DFT results

compound & symmetry & case & functional & remark & substitution energy [eV] \\
\hline
Zr2Ti2Se5Te3 & P1 & As substituting for Te (site 2 of 3), 1 in 9 & PET-OMAD-S (machine-learned potential) & doubtful: it includes the strain energy of another functional's geometry & 0.91 \\
Pd₈AuSn₂ & P1̄, #2 & In_Sn, site fraction 1/6 & MACE-MPA-0 (machine-learned potential) & - & 0.14 \\